At the HSE06 level, Cd₃HgS₂Se₂ (R3m, No. 160) shows a unit-cell edge length a of 4.259 Å, a cell length c of 41.75 Å, a density ρ of 5.774 g/cc, an average nearest-neighbor distance of 2.590 Å and a shortest interatomic distance of 2.548 Å.
At the HSE06 level, the (111) surface of Mg3Ga (Pm-3m) (10.0 Å film) shows a work function of 3.8 eV.
At the r2SCAN+SOC level, neutral antisite tantalum on the aluminum sublattice in Ta₄Al₃ (P6/mmm, No. 191) (28-site supercell, μ_Al at the Al-rich limit) (remark: doubtful: it includes the strain energy of another functional's geometry) shows a formation enthalpy of 1.2 eV.
According to PET-OMAD-S (machine-learned potential), a neutral missing carbon atom (site 2 of 6) in Cr₃WMo₂C₆ (P3m1, No. 156) (48-site supercell, all Δμ = 0 relative to the elemental phases) has a formation enthalpy of 1.8 eV.